Calculations on a thin (001)-oriented layer of Mo2Fe (about 13 Å thick ({110} on the underlying cubic axes)) with PBE yield a net magnetic moment of 0.74 μB/atom.
Calculations on a (100)-oriented surface of D022 TaAl3 (space group #139) (3.9 Å film) with PBE yield a work function of 4.27 eV. In the lab, TaAl3 (phase not stated) shows a work function of 3 eV (1500 K, approximate).
With EAM (force field), we obtain for Pd2Cu3 (space group R-3m) a volume of 13.3 Å³/atom.
Calculations on RbLi2H3 (space group #164) with HSE06 yield a computed smallest direct gap of 3.512 eV.
Calculations on the point defect C_{i}[0] in ZrMoN2 (space group #187) (32-atom cell) with PBE yield a density of states within about 0.4 eV of the Fermi level of 0.429 states/eV per atom.
With PBEsol, we obtain for MnCo6Pt (space group #123) a lattice constant a of 3.525 Å.
With r2SCAN, we obtain for a nanosheet of ordered Mo0.75W0.25SSe (space group #160) (2 layers) (remark: doubtful) an ionization energy of 4.67 eV.
Calculations on the point defect Li_{i}[0] in GaAlO3 (space group #161) (40-atom cell, from the pure elements) with PET-OMat-S (machine-learned potential) yield a formation energy of 0.48 eV.
With PBEsol, we obtain for Hf substituting for Ta in Ta2WRu (space group P4/mmm) (1 in 16) a substitution energy of -0.21 eV.
Calculations on the point defect V_{Sb}[0] (site 2 of 2) in In3AsSb2 (space group #44) (under -0.75% of biaxial strain in the (100) plane ({110} on the underlying cubic axes), 30-atom cell, from the pure elements) with PBEsol (remark: doubtful) yield a formation energy of 2.00 eV.
Calculations on ordered Hf0.5Ti0.5SiO4 (space group #44) with GW (G0W0 from PBEsol) yield a computed band gap of 3.95 eV.
Calculations on a (110)-oriented surface of rutile TiO2 (6.4 Å film) with r2SCAN (remark: doubtful: it includes the strain energy of another functional's geometry) yield a surface energy of 0.52 J/m2. Experiment gives TiO2 (rutile, P42/mnm) a mean surface energy of 2.2 J/m² (calorimetry).
Calculations on the (100) surface of MnP-type PtGe (space group Pnma) (11.6 Å film) with r2SCAN yield a work function of 4.90 eV.
Calculations on the (100) surface of Zr6CN5 (space group C2/m) (9.7 Å film) with LDA yield a density of states within about 0.2 eV of the Fermi level of 0.366 states/eV per atom.
Calculations on a (110)-oriented surface of B2 RhAl (12.7 Å film) with PBEsol (remark: doubtful: it includes the strain energy of another functional's geometry) yield a surface energy of 2.09 J/m2.
Calculations on the point defect P_{Te} (3-fold site) in PbSb2Te4 (space group #166) (1 in 16) with SevenNet-0 (machine-learned potential) (remark: doubtful: it includes the strain energy of another functional's geometry) yield a substitution energy of 0.92 eV.
With HSE06+D3(BJ)-ATM, we obtain for a neutral Si vacancy in beta-Y2Si2O7 (space group C2/m) (33-atom cell) a computed widest gap near the Fermi level of 2.916 eV, a computed gap between filled and empty levels of 2.846 eV, a net spin moment of the cell of 4 μB and a largest spin moment on one atom of 0.903 μB.
Calculations on Cs2Au2I3Cl3 (space group Fmm2) with MACE-MPA-0+D3(BJ) (machine-learned potential) yield a formation energy of -1.09 eV/atom.
With PBE, we obtain for the (11-20) surface of ScTe2Sb3Se (space group R3m) (6.2 Å film) a work function of 4.63 eV.
Calculations on Ti substituting for Ga in LiGaTe2 (space group R3m) (1 in 7) with PBE yield a density of states within about 0.4 eV of the Fermi level of 0.165 states/eV per atom, a spin polarisation near the Fermi level of 47.09 %, a net spin moment of the cell of 0.916 μB and a largest spin moment on one atom of 0.901 μB.
Calculations on a (11-20)-oriented surface of VSe (space group #194) (3.6 Å film) with PBEsol (remark: not the ground state) yield a computed band gap of 0.00 eV.
Calculations on a thin (111)-oriented layer of Ag2O (about 8 Å thick) with HSE06@PBE yield a computed band gap of 1.52 eV.
Calculations on a nanosheet of HfSnS4 with PBE yield an ionization energy of 6.88 eV.
Calculations on Sb substituting for Pb in rock-salt PbTe (space group Fm-3m) (12.5% Sb) with r2SCAN (remark: doubtful: the moment doesn't fit the electron count, so bands are partly filled on this k-mesh) yield a computed widest gap near the Fermi level of 0.339 eV and a computed gap between filled and empty levels of 0.000 eV. Measurements on undoped PbTe (rock salt, Fm-3m) find a band gap of 0.31 eV (300 K).
With LDA, we obtain for a sheet of 3R-MoS2 (space group R3m) (2 layers) (remark: doubtful) an electron affinity of 4.36 eV. Measurements on MoS2 (P63/mmc) find an electron affinity of 4 eV.
Calculations on NiAgIn4 (space group I422) with LDA yield a density of states within about 0.4 eV of the Fermi level of 0.488 states/eV per atom.
Calculations on Ti2NbN3 (space group #164) with MACE-MPA-0 (machine-learned potential) (remark: without LO-TO splitting) yield a highest zone-center phonon frequency of 551 cm-1.
Calculations on In8Al4P10SbAs (space group Cm) with PBEsol yield a density of 4.336 g/cm³, a mean distance to the nearest neighbour of 2.457 Å, a lattice constant a of 14.25 Å, a lattice constant b of 8.204 Å, a lattice constant c of 12.31 Å and a β of the conventional cell of 125.3 °.
With PBE+D3(BJ), we obtain for BiSb3STe2Se3 (space group Cm) a volume of 28.5 Å³/atom.
Calculations on a (010)-oriented surface of KHS (space group #11) (12.2 Å film) with PBEsol yield a surface energy of 0.23 J/m2.
Calculations on the point defect N_{i}[0] in ordered In0.25Ga0.25Al0.5N (space group #111) (32-atom cell) with LDA yield a largest shift of a host atom of 0.654 Å.
Calculations on the (010) surface of Pb6SSe2Te3 (space group C2/m) (6.6 Å film) with PBE yield a computed band gap of 0.00 eV.